First-principles data

[r2SCAN] HfB12 (space group Fm-3m), (110) surface, ending in HfB2 over 5 B: workfunction = 4.38 eV
[r2SCAN+rVV10] HfₓTi₁₋ₓS₃ (x = 0.733) (space group P2₁/m), random mixed crystal: average Hf–S nearest-neighbor distance = 2.61 angstrom, average Ti–S nearest-neighbor distance = 2.54 angstrom
[r2SCAN] ZrNiBi (space group F-43m), (100) surface, ending in Ni over ZrBi and, on the other side, ending in ZrBi over Ni: surface energy averaged over both terminations = 1.16 J/m², half the trace of the mean surface stress tensor (tensile positive) = 0.6 N/m
[r2SCAN] orthorhombic Al₅AuPtBa (space group Imm2), (0 0 1)-oriented surface, outermost layer half a layer of BaAl, subsurface 2 Al and Pt and, on the other side, outermost layer half a layer of BaAl, subsurface 2 Al and Au: surface energy averaged over both terminations = 1.09 J/m², half the trace of the mean surface stress tensor (tensile positive) = 0.4 N/m
[r2SCAN with HSE06 band edges] tetragonal GaIr₂Nb₂Sb (space group I-42d), vacant Nb site (VNb): (−2/−3) level relative to the valence band maximum = 0.81 eV, (−2/−3) level's depth below the conduction band minimum = 0.17 eV
[r2SCAN with HSE06 band edges] monoclinic Ga₂SrGe₂O₈ (space group P2₁/c), Ga-on-Sr antisite defect (GaSr): unpaired electron count at charge +1 = 0.00, unpaired electron count at charge 0 = 1, unpaired electron count at charge -1 = 0.00
[r2SCAN+U] CoF2 (space group Fm-3m), (331) surface, ending in half a plane of F over half a plane of Co, half a plane of F and F: specific surface energy = 0.67 J/m²
[HSE06] orthorhombic MnZnSiO₄ (space group Cmcm), (0 1 0)-oriented surface, outermost layer half a layer of O, subsurface Zn, from the bulk band edges: E_vac − E_CBM = 4.28 eV
[r2SCAN] hexagonal CuYSi (space group P6₃/mmc), (10-12)-oriented surface, outermost layer CuSi, subsurface 2 Y: workfunction = 3.23 eV
[r2SCAN+rVV10] cubic ordered Mg₀.₇₅Zn₀.₂₅Te (space group P-43m), (1 1 0)-oriented surface, outermost layer MgZnTe₂, subsurface Mg₂Te₂, from the bulk band edges: VBM depth below vacuum = 6.04 eV
[r2SCAN] Nb2O3 (space group R-3), (10-11) surface, ending in O over O and 2 Nb, from the bulk band edges: E_vac − E_CBM = 3.68 eV
[r2SCAN+U] SrNiF6 (space group R-3m), (10-10) surface, ending in F (out of 3 F) over 2 F (out of 3 F) and SrNi: occupied surface-state level above the bulk VBM = 0.47 eV, directionally averaged tensile surface stress = 0.8 N/m
[HSE06] trigonal ordered Mg₀.₅Zn₀.₅S (space group P3m1), (10-12)-oriented surface, outermost layer half a layer of Mg, subsurface S, from the bulk band edges: E_vac − E_CBM = 3.64 eV
[r2SCAN] AgPdZr2F11 (space group C2/m), (100) surface, ending in F over F and 2 F: sphere-integrated magnetisation of the outermost palladium atoms = 1.40 μ_B
[HSE06] SrGa4O7 (space group C2/c), (110) surface, ending in GaO over O, from the bulk band edges: E_vac − E_CBM = 2.84 eV
[r2SCAN+rVV10 with HSE06 band edges] monoclinic InAgSeS (space group Cc), vacant Ag site (VAg), under the most favorable growth conditions for the defect: energy of defect formation with the Fermi level at the gap centre = 0.55 eV
[r2SCAN with HSE06 band edges] cubic In₆PtGe₂O₉ (space group Fm-3m), Pt-on-Ge antisite defect (PtGe), under the most favorable growth conditions for the defect: formation energy (charge +1, Fermi level at VBM) = 6.68 eV, formation energy (charge -1, Fermi level at VBM) = 7.68 eV, formation energy (charge -2, Fermi level at VBM) = 9.10 eV, formation energy (charge -3, Fermi level at VBM) = 10.96 eV, formation energy (charge -4, Fermi level at VBM) = 13.13 eV
[r2SCAN] NbSiSb (space group P4/nmm), neutral Sb vacancy, Sb-rich: unrelaxed defect formation energy = 3.01 eV, change in total magnetic moment = 0.0 μ_B
[r2SCAN] triclinic Al₂₄Pt₉Er₄ (space group P-1), (0 1 0)-oriented surface, outermost layer Al, subsurface PtAl₂ and, on the other side, outermost layer Er, subsurface PtAl, Al, 2 Al, PtAl, Al, Al, PtAl, 2 Al, Al, PtAl, Er, Al and PtAl₂: surface energy averaged over both terminations = 1.76 J/m², half the trace of the mean surface stress tensor (tensile positive) = 1.6 N/m
[r2SCAN] monoclinic Zn₃PtCa₃ (space group C2/m): mean atomic volume = 23.5 Å³ per atom
[r2SCAN with HSE06 band edges] defect-spinel Al₂S₃, Ti incorporated on the Al sublattice (TiAl), 16h position, fractional coordinates 0, 0.02, 0.67: (+1/0) level relative to the valence band maximum = 1.28 eV, (+1/0) level's depth below the conduction band minimum = 1.30 eV, (0/−1) level relative to the valence band maximum = 2.51 eV, (0/−1) level's depth below the conduction band minimum = 0.08 eV
[r2SCAN+U] monoclinic MoScCa₂O₆ (space group P2₁/c), (1 0 -1)-oriented surface, outermost layer O, subsurface O and O, from the bulk band edges: E_vac − E_CBM = 3.55 eV
[r2SCAN+rVV10 with HSE06 band edges] monoclinic ZnHg₂Te₃ (space group Cc), Te-on-Zn antisite defect (TeZn): (+2/+1) level relative to the valence band maximum = 0.05 eV, (+2/+1) level's depth below the conduction band minimum = 0.61 eV, (+1/0) level relative to the valence band maximum = 0.36 eV, (+1/0) level's depth below the conduction band minimum = 0.30 eV
[r2SCAN+U+rVV10] triclinic C₄H₂₀MnN₄O₁₈V₆ (space group P-1), (0 0 1)-oriented surface, outermost layer O (out of V₂OH), subsurface V, half a layer of O, O, OH, OH₂, CH, V₂H (out of V₂OH) and CNH, from the bulk band edges: VBM depth below vacuum = 7.88 eV
[r2SCAN+rVV10 with HSE06 band edges] Ca2Sb2S5 (space group P21/c), interstitial Sb (remark: further charges may be stable): ZPL (h⁺ capture at q = +1) = 1.13 eV, Franck–Condon relaxation energy on hole trapping by the +1 charge state = 0.86 eV
[r2SCAN+rVV10 with HSE06 band edges] HgCd2Se3 (space group Cc), Cd vacancy, site 4a at 0.0 0.25 0.5, in the growth that favours it most (remark: further charges may be stable): formation energy (charge +4, Fermi level at VBM) = 1.77 eV, formation energy (charge +3, Fermi level at VBM) = 1.44 eV, formation energy (charge +2, Fermi level at VBM) = 1.26 eV, formation energy (charge 0, Fermi level at VBM) = 1.86 eV, formation energy (charge -2, Fermi level at VBM) = 2.64 eV
[r2SCAN+rVV10 with HSE06 band edges] orthorhombic Nb₄CsBr₁₁ (space group Pmma), Cl incorporated on the Br sublattice (ClBr), 4j site at (0.09, 0.5, 0.22), most favorable growth conditions for the defect: formation energy (charge 0, Fermi level at VBM) = 0.09 eV
[r2SCAN with HSE06 band edges] monoclinic In₂BaO₄ (space group P2₁/m), Ni incorporated on the In sublattice (NiIn), crystallographic site 2e, x/a = 0.84, y/b = 0.25, z/c = 0.89: (+1/0) level relative to the valence band maximum = 1.45 eV, (+1/0) level's depth below the conduction band minimum = 2.26 eV, (0/−1) level relative to the valence band maximum = 2.17 eV, (0/−1) level's depth below the conduction band minimum = 1.53 eV
[r2SCAN with HSE06 band edges] delafossite InCuO₂, O self-interstitial (Oᵢ), under the most favorable growth conditions for the defect: energy of defect formation with the Fermi level at the gap centre = 0.91 eV
[HSE06] triclinic In₃ZnAsTe₄ (space group P1), (0 1 3)-oriented surface, outermost layer Te, subsurface ZnIn₂AsTe, from the bulk band edges: VBM depth below vacuum = 5.62 eV
[r2SCAN] hexagonal Ni₅Pr (space group P6/mmm), (10-11)-oriented surface, outermost layer PrNi₂, subsurface Ni: workfunction = 3.32 eV
[DD-RSH-CAM] orthorhombic Nb₂CaO₄ (space group Pbcm), vacant O site (VO), Wyckoff position 4d (0.49, 0.64, 0.25): emission linewidth at room temperature for hole capture by the -1 charge state = 0.34 eV